With LAK on r2SCAN geometries, we obtain for an O atom (bonded to 1 In and 3 Zn; 3.91 Å from the defect) at an O vacancy holding one H (charge +1; as H on metal; the missing O was bonded to 2 In and 2 Zn; nearest metals Zn at 2.0 Å, Zn at 2.0 Å, In at 2.1 Å, Zn at 3.2 Å and Ga at 3.3 Å) in InGaZnO₄ quenched into the amorphous state at 270 K ps⁻¹ (remark: such values missed their lab check; a learned potential made the glass; includes a lasting rearrangement of the glass) a C_Q (e²qQ/h) of ¹⁷O of 2.92 MHz.
With r2SCAN, we obtain for an O atom (bonded to 2 In and 1 Ga; 3.37 Å from the defect) at an O vacancy (charge +2; the missing O was bonded to 2 In, 1 Ga and 1 Zn; nearest metals Ga at 2.0 Å, In at 2.1 Å, In at 2.5 Å, Zn at 2.6 Å and Zn at 3.2 Å) in amorphous In-Ga-Zn oxide (In:Ga:Zn = 4:2:3) (remark: such values missed their lab check; a learned potential made the glass) a C_Q (e²qQ/h) of ¹⁷O of 3.73 MHz and an asymmetry parameter η of the electric field gradient tensor of 0.76.